[DFT (LDA)] TiGeSi2N4O2 in P1 (remark: doubtful: it includes the strain energy of another functional's geometry): energy relative to the composition-weighted average of GeSiN2O and TiSiN2O in their Cc forms = 8.075 meV/atom